First-principles data

Crystal  Symmetry  Theory  Volume per atom [Å³/atom]
Pb4SnSeTe4  R-3m  DFT-PBEsol  32
BaSr₃Sb₂O  I4mm, no. 107  MACE-MPA-0 (machine-learned potential)  32
In2Au2Sn  P-3m1  r²SCAN+SOC  24
Co₃Ni₃GeSi₅  Pmm2, no. 25  DFT-PBEsol  11
Rb2CaSn  Cmcm  SG4  50
Cd₂SeTe  Pmn2₁, no. 31  DFT-PBEsol  31
Ni₃Pt₃Al₂  Fmmm, no. 69  DFT-PBEsol  13
Sc2LiAgHf2Se8  Imm2  PET-MAD-S 1.6 (machine-learned potential)  25
CdTiAlGa  Pmm2, no. 25  DFT-HSE06  17
Ca₄Bi₃SbO₁₄  C2/m, no. 12  DFT-r2SCAN  14
Ag2CuAl2  R-3m  DFT-PBEsol  15
HfTa₃Si₂  Fmm2, no. 42  DFT-PBEsol  16
TiNiGeSi  Pmn2₁, no. 31  SevenNet-0 (machine-learned potential)  14
PtPdNi2  R-3m  DFT-r2SCAN  13
In2Al3P2As3  C2  DFT-r2SCAN  24
LaIr₂Al₂  P4/nmm, no. 129  DFT-PBEsol  19